crystal  symmetry  method  visible light transmittance of a 10 nm film [%]  bandwidth of hyperbolic dispersion [eV]  ⟨ε2^inter⟩ (800–2500 nm)
hexagonal La1 Sn1 Zn1  P-6m2  DFT-r2SCAN  31  0.00  13
hexagonal Ag3 Ca1  P6_3/mmc  DFT-r2SCAN  54  0.00  37
rhombohedral Ca1 Nb1 O3  R3c  DFT-r2SCAN  94  0.00  1.6
orthorhombic La5 N4 O1  Immm  DFT-r2SCAN  72  0.00  1.0
rhombohedral ordered Zr0.75Ti0.25N  R-3m  DFT-r2SCAN  66  0.00  11
Sc3Mg  P4/mmm  DFT-r2SCAN  33  0.00  33
monoclinic Au2 Ca8 Ni1  C2/m  DFT-r2SCAN  47  0.00  32
rhombohedral Hf4 N8 Nb1 Sc3  R-3m  DFT-r2SCAN  69  0.00  40
In2TaF8  P-1  r2SCAN+rVV10  96  0.83  0.37
orthorhombic O1 P1 Y2  Pmmn  DFT-r2SCAN  61  0.45  7.0
orthorhombic Cu1 S3 Sr2  Immm  DFT-r2SCAN  82  1.36  0.28
Ba3InTe2O9  P-3m1  DFT-r2SCAN  68  0.00  0.72